Simulation summary

Task: estimate the r2SCAN result for Mg3TiIr2 (Fd-3m, no. 227).
Answer: second-order elastic constant C11 173 GPa, second-order elastic constant C12 82.4 GPa and second-order elastic constant C44 68.6 GPa

Task: estimate the r2SCAN result for Na3Y3HfS8 (R-3m, no. 166).
Answer: calculated direct gap E_g^dir 2.35 eV and calculated fundamental gap including spin–orbit effects 2.30 eV

Task: estimate the r2SCAN+rVV10 shifted to the HSE06 gap result for AgNO2 (C2).
Answer: n at 589 nm along the indicatrix axis 7° from the crystallographic c axis 1.81, index of refraction along b at a wavelength of 589 nm 2.01 and refractive index n for 589 nm light polarised nearly normal to the b–c plane 2.35

Task: estimate the r2SCAN result for Sc4W2Sn3C3 (C2/c, no. 15).
Answer: N(E_F) with SOC 0.23 per eV per atom